According to HSE06 hybrid DFT, the point defect Ga_Ti in tetragonal PbTiO₃ in P4mm, tetragonal (remark: this charge state isn't settled) has a distance between Ga and its nearest neighbor O in the +1 charge state of 1.88 Å, an off-center displacement of Ga (charge state +1) of 0.12 Å, a distance between Ga and its nearest neighbor O in the -1 charge state of 1.83 Å and an off-center displacement of Ga (charge state -1) of 0.09 Å.

At the DD-RSH-CAM level, the point defect Ga_Hf in hafnon (HfSiO₄) shows a distance between Ga and its nearest neighbor O in the +1 charge state of 1.93 Å, an off-center displacement of Ga (charge state +1) of 0.43 Å, a distance between Ga and its nearest neighbor O in the -1 charge state of 2.05 Å, an off-center displacement of Ga (charge state -1) of 0.01 Å, a distance between Ga and its nearest neighbor O in the -3 charge state of 2.32 Å and an off-center displacement of Ga (charge state -3) of 0.00 Å.

According to r2SCAN meta-GGA, the point defect Ga_Li in ferroelectric LiNbO₃ has a distance between Ga and its nearest neighbor O in the +2 charge state of 1.94 Å and an off-center displacement of Ga (charge state +2) of 0.07 Å.

At the DD-RSH-CAM level, Ga on W's site in WO3 in P21/c (remark: this charge state isn't settled) shows a distance between Ga and its nearest neighbor O in the +2 charge state of 1.77 Å, an off-center displacement of Ga (charge state +2) of 0.79 Å, a distance between Ga and its nearest neighbor O in the +1 charge state of 1.80 Å, an off-center displacement of Ga (charge state +1) of 0.65 Å, a distance between Ga and its nearest neighbor O in the 0 charge state of 1.80 Å and an off-center displacement of Ga (charge state 0) of 0.56 Å.

According to HSE06 hybrid DFT, Ga on Zn's site in Zn2SnO4 in P4122 (on the 4a site with 6 O neighbours at a mean 2.13 Å) has a distance between Ga and its nearest neighbor O in the +1 charge state of 1.96 Å and an off-center displacement of Ga (charge state +1) of 0.04 Å.

According to HSE06 hybrid DFT, the point defect Ga_Pb in Pb₂ZrTiO₆ in R3m, rhombohedral (site 3a, first coordination shell 9 × O, average site–O distance 2.77 Å) has a distance between Ga and its nearest neighbor O in the +1 charge state of 1.88 Å, an off-center displacement of Ga (charge state +1) of 1.38 Å, a distance between Ga and its nearest neighbor O in the -1 charge state of 2.14 Å and an off-center displacement of Ga (charge state -1) of 0.26 Å.

At the r2SCAN meta-GGA level, Ga on Zr's site in HfZrO4 in P21 (an ordered alloy) shows a distance between Ga and its nearest neighbor O in the +1 charge state of 1.88 Å and an off-center displacement of Ga (charge state +1) of 0.38 Å.